Computed values

| compound | symmetry | system | method | remark | result |
|---|---|---|---|---|---|
| BaAl2O4 | P6322 | +1.2% uniaxial strain along [0001] | PET-MAD-S 1.6 (machine-learned potential) | - | E_strain 1.321 meV/atom; σ_uniaxial (tensile > 0) 2.361 GPa |
| CsHgGaF6 | P312 | +1.5% shear strain between [11-20] and [1-100] | PET-OMat-S+D3(BJ) (machine-learned potential) | - | E_strain 0.074 meV/atom; shear stress 0.093 GPa |
| Ba2HgSbBi | Cmc21 | -0.75% biaxial strain in the (001) plane | DFT (r2SCAN) | - | E_strain 0.803 meV/atom; mean in-plane stress σ∥ (positive = tensile) -0.400 GPa |
| CrRh | Pmma | +5.4% shear strain between [010] and [001] | PET-OMat-S (machine-learned potential) | - | E_strain 9.773 meV/atom; shear stress 4.530 GPa |
| SnGeBi4Te8 | Cm | +1.5% uniaxial strain along [010] | rev-vdW-DF2 | - | E_strain 1.006 meV/atom; σ_uniaxial (tensile > 0) 0.669 GPa |
| Ag2CdGeTe4 | I-42m | -3% uniaxial strain along [100] | DFT-PBEsol | - | E_strain 2.067 meV/atom; σ_uniaxial (tensile > 0) -0.694 GPa |
| MgLa3N | Pmmm | -3% biaxial strain in the (010) plane, other dimensions held | PET-OMat-S (machine-learned potential) | - | E_strain 14.37 meV/atom; mean in-plane stress σ∥ (positive = tensile) -2.812 GPa |
| Ga5P2AsSb2 | I-4m2 | -2% biaxial strain in the (001) plane | PET-MAD-S 1.6 (machine-learned potential) | - | E_strain 6.410 meV/atom; mean in-plane stress σ∥ (positive = tensile) -2.177 GPa |
| Sr2Nb2O7 | Cmc21 | -4.5% biaxial strain in the (001) plane, other dimensions held | DFT (r2SCAN) | - | E_strain 54.69 meV/atom; mean in-plane stress σ∥ (positive = tensile) -15.05 GPa |
| MnGaGe | P4/nmm | +1.2% biaxial strain in the (001) plane | CHGNet 0.3.0 (machine-learned potential) | doubtful: it relaxed to a cell whose proportions differ from the given one's by over 8% | E_strain 1.404 meV/atom; mean in-plane stress σ∥ (positive = tensile) 1.100 GPa |
| rocksalt SrO | - | +3% biaxial strain in the (110) plane, other dimensions held | PET-OMAD-S (machine-learned potential) | - | E_strain 19.14 meV/atom; mean in-plane stress σ∥ (positive = tensile) 5.709 GPa |
| Zn8S5Se2Te | P3m1 | +1.5% biaxial strain in the (0001) plane | PET-OMAD-S (machine-learned potential) | - | E_strain 3.922 meV/atom; mean in-plane stress σ∥ (positive = tensile) 1.942 GPa |
| W3Au | Pm-3n | +1.6% uniaxial strain along [111] | DFT (r2SCAN) | - | E_strain 1.181 meV/atom; σ_uniaxial (tensile > 0) 1.812 GPa |
| LiFeBr2I2 | C2 | -0.75% biaxial strain in the (001) plane | SevenNet-0 (machine-learned potential) | - | E_strain 0.200 meV/atom; mean in-plane stress σ∥ (positive = tensile) -0.116 GPa |
| rock-salt ZnO | Fm-3m | -1.5% uniaxial strain along [111], other dimensions held | DFT-PBEsol | - | E_strain 2.076 meV/atom; σ_uniaxial (tensile > 0) -4.603 GPa |
| TiAlO3 | Pnma | +3% biaxial strain in the (001) plane | PET-OMat-S (machine-learned potential) | - | E_strain 18.63 meV/atom; mean in-plane stress σ∥ (positive = tensile) 9.977 GPa |
| Fe6GaTl | P4/mmm | -0.75% biaxial strain in the (001) plane | DFT-PBEsol | - | E_strain 0.673 meV/atom; mean in-plane stress σ∥ (positive = tensile) -1.131 GPa |
| UPSe | P4/nmm | +2.4% uniaxial strain along [001] | hybrid DFT (HSE06) | doubtful | E_strain 24.56 meV/atom; σ_uniaxial (tensile > 0) -1.897 GPa |
| Li2TlGaSe4 | I-42m | +1.5% shear strain between [001] and [110] | PET-MAD-S 1.6 (machine-learned potential) | - | E_strain 0.305 meV/atom; shear stress 0.284 GPa |
| α-As2Te3 | C2/m | +3% shear strain between [001] and [010] | rev-vdW-DF2 | - | E_strain 3.196 meV/atom; shear stress 1.186 GPa |
| Ba2PbTe3 | P-3m1 | +2% biaxial strain in the (0001) plane | DFT (r2SCAN) | - | E_strain 4.463 meV/atom; mean in-plane stress σ∥ (positive = tensile) 0.877 GPa |
| Pb2SnTiO6 | Fm-3m | +2.25% biaxial strain in the (001) plane, other dimensions held | DFT (r2SCAN) | - | E_strain 15.09 meV/atom; mean in-plane stress σ∥ (positive = tensile) 8.292 GPa |
| C6N4 | P21/c | +1.6% biaxial strain in the (010) plane, other dimensions held | rev-vdW-DF2 | - | E_strain -0.121 meV/atom; mean in-plane stress σ∥ (positive = tensile) 0.338 GPa |
| W2VSnS8 | Imm2 | -0.75% biaxial strain in the (010) plane | HSE06+D3(BJ) | - | E_strain 1.431 meV/atom; mean in-plane stress σ∥ (positive = tensile) -1.672 GPa |
| Hg3Zn5S6Se2 | P3m1 | -0.8% biaxial strain in the (0001) plane | Stillinger-Weber (force field) | - | E_strain 1.039 meV/atom; mean in-plane stress σ∥ (positive = tensile) -0.920 GPa |
| TiAu4 | I4/m | +2% biaxial strain in the (001) plane, other dimensions held | EAM (force field) | - | E_strain 12.40 meV/atom; mean in-plane stress σ∥ (positive = tensile) 5.405 GPa |
| In5Ga3As5Sb3 | R3m | +2.4% biaxial strain in the (0001) plane | DFT-PBEsol | - | E_strain 9.935 meV/atom; mean in-plane stress σ∥ (positive = tensile) 2.283 GPa |
| In5N2As2Sb | R3m | -2% uniaxial strain along [0001] | DFT (r2SCAN) | - | E_strain 3.772 meV/atom; σ_uniaxial (tensile > 0) -2.430 GPa |
| titanite-type CaGe2O5 | C2/c | -2.4% biaxial strain in the (100) plane | rigid-ion Morse (force field) | - | E_strain 14.63 meV/atom; mean in-plane stress σ∥ (positive = tensile) -8.608 GPa |
| Hg4ZnSeTe4 | I-4m2 | +2% biaxial strain in the (001) plane | Stillinger-Weber (force field) | - | E_strain 4.289 meV/atom; mean in-plane stress σ∥ (positive = tensile) 1.076 GPa |
| TeAs2 | P-3m1 | +0.75% uniaxial strain along [1-100] | r2SCAN+D3(BJ) | - | E_strain 0.269 meV/atom; σ_uniaxial (tensile > 0) 0.532 GPa |
| A15 Zr3Au | Pm-3n | +3% biaxial strain in the (111) plane, other dimensions held | DFT (r2SCAN) | doubtful | E_strain 29.06 meV/atom |